Simulation summary

Task: estimate the r2SCAN result for neutral C at an interstitial site (C_{i}) in ZnPt6Sb [P4/mmm, no. 123] (periodic cell with 32 atoms).
Answer: DOS within ~0.4 eV of EF 0.380 states/eV per atom

Q: What does rev-vdW-DF2 give for a Ta atom occupying a Ti lattice site (Ta_{Ti}) (site 2 of 3) in In6Ti5 [C2/m, no. 12] (1-in-15 replacement)?
A: The DOS within ~0.4 eV of EF is 0.823 states/eV per atom.

Q: What does vdW-DF3-opt2 give for Zr substituting for Ca in Ba2SrCa [F-43m] (1 in 8)?
A: The DOS within ~0.4 eV of EF is 1.544 states/eV per atom.

Task: estimate the PBEsol result for Pd8BaP2 [C2/m, no. 12].
Answer: DOS within ~0.4 eV of EF 0.436 states/eV per atom, GH 49.45 GPa, polycrystalline Young's modulus (Hill) 133.2 GPa, Poisson's ratio (Voigt–Reuss–Hill average) 0.347, polycrystalline longitudinal sound velocity 4.640 km s⁻¹ and shear sound speed (polycrystalline) 2.248 km s⁻¹

Q: What does r2SCAN+SOC give for a neutral vacant Ti site (Va_{Ti}) (14-fold site) in GaTi4C2 [Cmcm, no. 63] (periodic cell with 42 atoms)?
A: The DOS within ~0.4 eV of EF is 0.504 states/eV per atom.

Q: What does PBEsol give for a S atom occupying a C lattice site (S_{C}) in Ti2Hf2CN3 [P4/mmm, no. 123] (1-in-4 replacement)?
A: The DOS within ~0.4 eV of EF is 0.380 states/eV per atom.

Task: estimate the OFR2 result for CuZnBa4H12 [Cmmm, no. 65].
Answer: DOS within ~0.4 eV of EF 0.132 states/eV per atom

Q: What does PBEsol give for Sn3RhLa [I4mm, no. 107]?
A: The DOS within ~0.4 eV of EF is 0.380 states/eV per atom.